Mn2CuAl(110) in Pmmm, film thickness 6.4 Å
functional: PBEsol
mean distance to the closest neighbouring atom: 2.556 Å
film thickness t from the outermost nuclear positions: 4.587 Å
shortest interatomic distance d_min: 2.518 Å

Pt2Al3(10-10) in P-3m1, film thickness 7.3 Å
functional: PBE
mean distance to the closest neighbouring atom: 2.484 Å
film thickness t from the outermost nuclear positions: 5.873 Å
shortest interatomic distance d_min: 2.445 Å